formula	space group	method	electron work function [eV]
ZnBa4O (111) surface	P4/nmm	DFT-r2SCAN	2.4